Computed values

Q: What does r²SCANh give for Bi₂O₅Te (Aem2)?
A: The net magnetic moment μ is 0.0 Bohr magnetons per atom.

Q: What does r2SCAN give for chalcopyrite AlCuS₂?
A: The net magnetic moment μ is 0.0 Bohr magnetons per atom.

Task: estimate the r2SCAN result for MgCu₂GeSe₄ (Pmn2₁).
Answer: net magnetic moment μ 0.0 Bohr magnetons per atom

Q: What does r²SCAN+rVV10 give for Ga₂Te₂S (Cc)?
A: The net magnetic moment μ is 0.0 Bohr magnetons per atom.

Task: estimate the r²SCAN+rVV10 result for Cd₂Sb₂AsCl (C2/c).
Answer: net magnetic moment μ 0.0 Bohr magnetons per atom

Task: estimate the r2SCAN result for Fe₅C₂ (C2/c).
Answer: net magnetic moment μ 1.6 Bohr magnetons per atom

Q: What does r2SCAN give for Hf4CuSi3 (Pmm2)?
A: The net magnetic moment μ is 0.0 Bohr magnetons per atom.

Q: What does r2SCAN give for Nb₄SrO₆ (P4/mmm)?
A: The net magnetic moment μ is 0.0 Bohr magnetons per atom.

Task: estimate the r2SCAN result for Lu2Co3Al (R-3m) (remark: the magnetic order is undecided).
Answer: net magnetic moment μ 0.6 Bohr magnetons per atom

Q: What does r²SCAN+rVV10 give for Ag₂SiS₃ (P2₁/c)?
A: The net magnetic moment μ is 0.0 Bohr magnetons per atom.

Task: estimate the r2SCAN result for Ni2CrSe4 (C2/m).
Answer: net magnetic moment μ 0.0 Bohr magnetons per atom

Q: What does r²SCAN+rVV10 give for Tm2Hg (Pnma) (remark: 4f moments left out)?
A: The net magnetic moment μ is 0.0 Bohr magnetons per atom.

Task: estimate the r²SCAN+rVV10 result for Ba5Bi2O2 (C2/m).
Answer: net magnetic moment μ 0.0 Bohr magnetons per atom

Task: estimate the r2SCAN result for Ga₈Pd₃Y₃ (Immm).
Answer: net magnetic moment μ 0.0 Bohr magnetons per atom

Task: estimate the r2SCAN result for AlHf₃C (Cmcm).
Answer: net magnetic moment μ 0.0 Bohr magnetons per atom

Q: What does r2SCAN give for Ta3Ge (I-4)?
A: The net magnetic moment μ is 0.0 Bohr magnetons per atom.

Task: estimate the r²SCAN+rVV10 result for AcSb (Fm-3m).
Answer: net magnetic moment μ 0.0 Bohr magnetons per atom

Q: What does r2SCAN give for LiV3O8 (P21/m)?
A: The net magnetic moment μ is 0.0 Bohr magnetons per atom.

Task: estimate the r2SCAN result for AlKH₂ (Cmcm).
Answer: net magnetic moment μ 0.0 Bohr magnetons per atom

Task: estimate the r²SCAN+rVV10 result for Cu₂Te₃ (C2/m).
Answer: net magnetic moment μ 0.0 Bohr magnetons per atom

Q: What does r2SCAN give for ZrGe₄O₁₀ (P-1)?
A: The net magnetic moment μ is 0.0 Bohr magnetons per atom.

Q: What does r²SCAN+U give for V₃Cu₄BaLiO₁₃ (P2₁/m)?
A: The net magnetic moment μ is 0.0 Bohr magnetons per atom.

Q: What does r2SCAN give for Re₃Ta₅ (Im-3m)?
A: The net magnetic moment μ is 0.0 Bohr magnetons per atom.

Task: estimate the r2SCAN result for CuNb₂ (P4/nmm).
Answer: net magnetic moment μ 0.0 Bohr magnetons per atom

Q: What does HSE06 give for stannite HgCu₂GeS₄ (I-42m)?
A: The net magnetic moment μ is 0.0 Bohr magnetons per atom.

Q: What does r2SCAN give for Sr2OsH6 (Fm-3m)?
A: The net magnetic moment μ is 0.0 Bohr magnetons per atom.

Task: estimate the r²SCANh result for BeGa2Te4 (I-4).
Answer: net magnetic moment μ 0.0 Bohr magnetons per atom

Q: What does PBEsol give for TaSiAs (P4/nmm)?
A: The net magnetic moment μ is 0.0 Bohr magnetons per atom.

Q: What does r2SCAN give for AgAsO₂ (Pbca)?
A: The net magnetic moment μ is 0.0 Bohr magnetons per atom.

Q: What does r²SCAN+rVV10 give for defect chalcopyrite Al₂HgS₄?
A: The net magnetic moment μ is 0.0 Bohr magnetons per atom.

Q: What does PBEsol give for Ni₄Zr₃As₄ (Pm)?
A: The net magnetic moment μ is 0.0 Bohr magnetons per atom.

Task: estimate the r2SCAN result for CuMoTi₂ (P4/mmm).
Answer: net magnetic moment μ 0.0 Bohr magnetons per atom